Simulation summary

We ran GW (G0W0 from PBE) on HfZr₃O₈ (P4̄2m) and found that its theoretical E_g is 5.70 eV.